First-principles data

formula & space group & functional & remark & HSE06 ionization potential of the most stable surface [eV] & electron affinity (EA) from the HSE06 hybrid functional [eV] \\
\hline
lanthanum zirconate pyrochlore(211) surface & - & HSE06, as a correction to r2SCAN+rVV10 & a learned potential puts a cut that couldn't be used 0.40 J/m² lower & 6.40 & 0.81 \\
Cd$_2$Sn$_2$As$_3$P(001) surface & C2 & HSE06, as a correction to r2SCAN+rVV10 & about 0.4 eV more on a face of like energy & 4.83 & 4.16 \\